{"formula": "Si dangling bond (backed by three Si) with added Br near the interface of SiO2 on Si0.75Ge0.25(001) strained to Si", "case": "0.8 Å deep in Si0.75Ge0.25, measured from interface 2", "xc": "HSE06", "remark": "one site in one model; the site was built around H, so may be tight; a lower structure may be missing; not checked against measurements", "bromine binding energy (positive when bound, relative to the free atom) for a charge-conserving reaction at q = 0 [eV]": 2.39, "energy gain upon attaching an isolated bromine atom with the electron chemical potential at the VBM of Si0.75Ge0.25 [eV]": 2.39, "Br binding energy E_b (free-atom reference, positive if bound, E_F at Si0.75Ge0.25 midgap) [eV]": 2.39, "binding energy with respect to free atomic bromine for a Fermi level at the Si0.75Ge0.25 conduction-band edge (positive means favourable) [eV]": 2.15}
{"formula": "the gas-phase protolysis Ru(OH)2F3 + H2O → Ru(OH)3F2 + HF", "xc": "ωB97X-D3(BJ)", "r(Ru–O) for the bond formed in the first product [angstrom]": 1.80, "Mayer bond order of the new Ru-O bond in the first product": 1.07, "Hirshfeld charge of Ru in the first product [e]": 0.87, "new H–F bond length in the second product [angstrom]": 0.93, "Mayer bond order of the new H-F bond in the second product": 0.97}
{"formula": "alpha-quartz SiO2", "sg": "P3221, no. 154", "case": "C_{O}-C_{O} complex, most favourable atomic arrangement for each defect charge", "xc": "HSE06", "remark": "depends on the cell's size; not checked against measurements", "d(E_T − E_V)/dp, 0/-1 level [meV/GPa]": 41, "rate of change with pressure of E_C − E_T for the (0/-1) level [meV/GPa]": 64}
{"formula": "amorphous In-Ga-Zn-O (In:Ga:Zn = 1:4:1)", "case": "O atom (of a hydroxyl; neighbours Ga at 2.01 Å (which has 5 O), Ga at 2.12 Å (6 O), In at 2.26 Å (5 O); H at 0.989 Å; 0.99 Å from the defect) at interstitial H (charge +1; as a hydroxyl; nearest metals Ga at 2.4 Å, Ga at 2.5 Å, Ga at 2.6 Å, Ga at 2.6 Å and In at 2.7 Å)", "xc": "r2SCAN with half a core hole", "remark": "such values missed their lab check; a learned potential made the glass", "O K-edge onset energy relative to that of the same atom in the defect-free cell [eV]": 2.08, "shift in the center of gravity of the O K-edge absorption relative to the same atom without the defect [eV]": 1.48}